DFT results

1. YTi<sub>5</sub>Al<sub>4</sub> (P4/mmm, tetragonal): PET-OMat-S (machine-learned potential) lowest optical phonon frequency at Γ (imaginary shown as negative) 65.99 cm^-1